tetragonal MgAg5P (P4/mmm)
functional: PBE
remark: doubtful: it includes the strain energy of another functional's geometry
energy of formation: 0.01 eV/atom

orthorhombic Ga6P5As (C222)
functional: PBEsol
energy of formation: -0.39 eV/atom

InAl2PAs2 (Imm2)
functional: TPSS
remark: doubtful: it includes the strain energy of another functional's geometry
energy of formation: -0.42 eV/atom

InGaNSb (R3m)
functional: PBE
remark: doubtful: it includes the strain energy of another functional's geometry
energy of formation: 0.17 eV/atom

hexagonal BaAu5 (P6/mmm)
functional: PBEsol
energy of formation: -0.41 eV/atom

tetragonal Hf2PtNiGe2 (P-4m2)
functional: r2SCAN
energy of formation: -0.93 eV/atom

SnPb3CGe3 (Cm)
functional: r2SCAN
energy of formation: 0.50 eV/atom

cubic K2LiSbI6 (Fm-3m)
functional: r2SCAN+SOC
remark: doubtful: it includes the strain energy of another functional's geometry
energy of formation: -1.17 eV/atom

cubic ordered IrIn1.25Ga0.75 (P-43m)
functional: r2SCAN
energy of formation: -0.28 eV/atom

willemite-II silicon nitride
functional: PBE+D4
remark: doubtful: it includes the strain energy of another functional's geometry
energy of formation: -1.16 eV/atom
lab value: Si3N4 (β, P63): formation enthalpy = -827.8 kJ/mol

monoclinic Ba2BiPbO6 (C2/m)
functional: PBE
energy of formation: -1.79 eV/atom

antifluorite magnesium germanide
functional: LDA
energy of formation: -0.26 eV/atom
lab value: formation enthalpy = -115.2 kJ/mol, or -0.398 eV/atom (cubic, 298 K)

trigonal Pb2HgSeTe2 (P-3m1)
functional: PET-OMat-S (machine-learned potential)
energy of formation: -0.30 eV/atom

BaSrTi2O6 (Fm-3m)
functional: PBEsol
energy of formation: -3.27 eV/atom

orthorhombic indium oxide (In2O3) (Pnma)
functional: PBE
energy of formation: -1.31 eV/atom
lab value: In2O3 (Ia-3): formation enthalpy = -930.9 kJ/mol (298 K)

trigonal Sn2CGe (P3m1)
functional: PBE
energy of formation: 0.69 eV/atom

tetragonal rutile vanadium dioxide
functional: WC
remark: doubtful: it includes the strain energy of another functional's geometry
energy of formation: -2.44 eV/atom
lab value: formation enthalpy = -713 kJ/mol (tetragonal)

MgGe2HfO5 (P3m1)
functional: vdW-DF-cx
remark: doubtful: it includes the strain energy of another functional's geometry
energy of formation: -2.09 eV/atom

orthorhombic hafnium oxide (HfO2) (Pca21)
functional: r2SCAN
remark: doubtful: it includes the strain energy of another functional's geometry
energy of formation: -3.78 eV/atom
lab value: HfO2 (phase not stated): formation enthalpy = -1140 kJ/mol (298 K)

orthorhombic Ru7Ni3 (Amm2)
functional: PET-OMat-S (machine-learned potential)
energy of formation: 0.07 eV/atom

δ-niobium nitride
functional: PBEsol
energy of formation: -1.20 eV/atom
lab value: NbN (phase not stated): formation enthalpy = -56.2 kcal/mol, or -1.22 eV/atom (298 K)

InGaAl2O6 (P-3m1)
functional: LDA
energy of formation: -2.73 eV/atom

trigonal HfSiC2 (P3m1)
functional: PET-OMat-S (machine-learned potential)
energy of formation: -0.14 eV/atom

monoclinic ordered SnS1.25Se0.75 (Cm)
functional: PBEsol
energy of formation: -0.41 eV/atom

tetragonal ordered ZnS0.5Se0.5 (P-4m2)
functional: SevenNet-l3i5 (machine-learned potential)
energy of formation: -0.76 eV/atom

orthorhombic ordered Mg0.5Zn0.5F2 (Cmmm)
functional: LDA
energy of formation: -3.16 eV/atom

Mg4CdZnO6 (P2/m)
functional: LDA
energy of formation: -2.31 eV/atom

orthorhombic CaPbNb2O6 (Amm2)
functional: MACE-MPA-0 (machine-learned potential)
energy of formation: -2.46 eV/atom

trigonal TiNbCrN3 (P3m1)
functional: SevenNet-0 (machine-learned potential)
energy of formation: -1.01 eV/atom

rhombohedral Hf4ZrCN4 (R3m)
functional: PET-MAD-S 1.6 (machine-learned potential)
energy of formation: -1.80 eV/atom

trigonal VW3Se4Te4 (P3m1)
functional: r2SCAN+rVV10
energy of formation: -0.39 eV/atom

C54 niobium disilicide
functional: PBE
energy of formation: -0.54 eV/atom
lab value: NbSi2 (P6222): formation enthalpy = -0.4774 eV/atom